{"formula": "periodic (110) heterostructure of alternating BaTiO3 and BaSnO3 perovskite layers", "case": "alternating 2 and 2 cation planes, zero stress", "xc": "GGA-PBEsol", "remark": "not checked against measurements", "energy relative to 0.5 perovskite BaTiO3 + 0.5 perovskite BaSnO3 [meV per formula unit]": 0.3}